DFT results

W₄NS in I-4m2 | PET-MAD-S 1.6 (machine-learned potential) | lowest Γ-point phonon frequency excluding acoustic modes (imaginary reported as negative): -114.2 cm-1
YHg in Pm-3m | DFT (LDA) | C44: 39.79 GPa | νH: 0.350 | longitudinal wave speed cL in a polycrystal: 3.464 km/s | polycrystalline shear wave velocity: 1.665 km/s | Debye temperature derived from elastic moduli: 194.2 K
ordered Mg₀.₅Zn₀.₅O in Pmc2₁, under uniaxial strain of +2% in the [100] direction | rigid-ion Morse (force field) (remark: without LO-TO splitting) | top zone-centre optical mode: 636 cm-1
rutile tin dioxide, under uniaxial strain of +3% in the [001] direction | DFT (LDA) | mh* (harmonic average over directions): 1.373 m0 | total energy per atom referenced to zero strain: 9.453 meV atom⁻¹ | axial stress under uniaxial loading (tensile positive): 8.111 GPa
magnesium plumbide (Mg₂Pb) in Fm-3m, same cell size and shape as Mg₂Sn | AM05 | VRH shear modulus G: 26.52 GPa | E_Hill: 67.13 GPa | C11: 78.14 GPa | C12: 32.58 GPa | C44: 29.35 GPa | νH: 0.266 [measured: unstrained Mg2Pb (Fm-3m): shear modulus = 28.4 GPa (Voigt average from measured stiffnesses), Young's modulus = 68.2 GPa, C11 = 71.7 GPa, C12 = 22.1 GPa, C44 = 30.9 GPa, Poisson's ratio = 0.21]
Sn₂TiTaO₆ in Pmm2, (001) biaxial strain, ε = +2% | SevenNet-l3i5 (machine-learned potential) | total energy per atom referenced to zero strain: 8.212 meV atom⁻¹ | average in-plane stress (tensile positive): 4.810 GPa
In3GaO6 in R3, -0.8% biaxial strain in the (10-10) plane | CHGNet 0.3.0 (machine-learned potential) | V/N: 12.3 Å3/atom
WSSe in P-3m1, under uniaxial strain of -2.4% in the [1-100] direction | PET-MAD-S 1.6+D3(BJ) (machine-learned potential) | lowest Γ-point phonon frequency excluding acoustic modes (imaginary reported as negative): 19.60 cm-1
antiperovskite Co₃SnC, (001) biaxial strain, ε = -1.2% | DFT (PBE) | V/N: 11.2 Å3/atom
Bi₂CuSn in C2/m, under 0.5 GPa | PET-OMAD-S (machine-learned potential) | V/N: 24.5 Å3/atom
WMo in Cmmm, +0.75% biaxial strain in the (010) plane | DFT (PBE) | lowest Γ-point phonon frequency excluding acoustic modes (imaginary reported as negative): 132.8 cm-1
molybdenum monoarsenide (MoAs) in I4₁md | LAK | theoretical Eg: 0.00 eV